According to r²SCAN+rVV10, (010)-oriented NiSi (Pnma axes, b shortest) with 10.6 sulfur atoms per square nanometer adsorbed on its previously bare surface (1.13 nm² cell) (remark: a rebuilt layer, which a real surface needn't reach; the starting surface has a lower form) has a pre-modification mean Bader charge of surface Ni that becomes bonded to 2 added S of -0.50 e, a Q<sub>Bader</sub> (mean, after modification) of surface Ni bonded to 2 added S of -0.07 e, a mean Ni–Si back-bond length before modification, for back bonds that stay intact, surface Ni bonded to 2 of the added S of 2.259 Å and a mean interatomic distance along intact Ni–Si back bonds in the modified surface, for surface Ni binding 2 added S of 2.314 Å.

At the r²SCAN+rVV10 level, low quartz SiO<sub>2</sub>(0001) with 9.7 F per square nanometre plus 4.2 adsorbed HF per square nanometre (1.44 nm² cell) (remark: a rebuilt layer, which a real surface needn't reach) shows a pre-modification mean Bader charge of surface Si that becomes bonded to 1 added F of 3.37 e, a Q<sub>Bader</sub> (mean, after modification) of surface Si bonded to 1 added F of 3.38 e, a mean Si–O back-bond length before modification, for back bonds that stay intact, surface Si bonded to 1 of the added F of 1.612 Å and a mean interatomic distance along intact Si–O back bonds in the modified surface, for surface Si binding 1 added F of 1.603 Å.